Calculated properties

With r2SCAN, we obtain for PtSbP [P2$_1$3] a bulk modulus divided by modulus of rigidity of 1.56, a longitudinal sound velocity v$_L$ of 5.20 km s⁻¹, a shear wave velocity of 3.06 km s⁻¹, a mean sound velocity v$_m$ of 3.39 km s⁻¹, a T$_{Debye}$ of 377 K and a minimum lattice thermal conductivity of 0.88 W/(m K).